Simulation summary

PET-OMAD-S (machine-learned potential) predicts that Pb7MgSeS7 (space group No. 8) has a formation energy of -0.64 eV per atom.

SCAN+rVV10 gives Ag3Sc2YS6 (space group No. 157) a formation energy of -1.50 eV per atom.

r2SCAN+D3(BJ) predicts that a sheet of Zr2Sn3S3Se7 (space group Cm) (1 layer) has a formation energy of -0.83 eV per atom.

WC predicts that InCuSTe (space group No. 9) (remark: doubtful: it includes the strain energy of another functional's geometry) has a formation energy of -0.30 eV per atom.

mBEEF predicts that Ru2CoAl3 (space group I4/mmm) (remark: doubtful: it includes the strain energy of another functional's geometry) has a formation energy of -0.79 eV per atom.

WC predicts that Ga2AuAgSe4 (space group No. 82) (remark: doubtful: it includes the strain energy of another functional's geometry) has a formation energy of -0.35 eV per atom.

r2SCAN meta-GGA gives Ag6Ni5Co3Ru2 (space group No. 1) (remark: doubtful) a formation energy of 0.32 eV per atom.

GAM predicts that LaHS2 (space group No. 11) has a formation energy of -1.27 eV per atom.

HSE06 hybrid DFT predicts that Pd2P (space group No. 225) (remark: doubtful: it includes the strain energy of another functional's geometry) has a formation energy of -0.52 eV per atom.

PET-OMAD-S (machine-learned potential) gives BeZn4S5 (space group I-4m2) a formation energy of -0.87 eV per atom.

GGA-PBEsol gives AgYSSe (space group No. 4) a formation energy of -1.30 eV per atom.

HSE06 hybrid DFT gives Pd3Co3FeMn (space group No. 12) (remark: doubtful: it includes the strain energy of another functional's geometry) a formation energy of -0.31 eV per atom.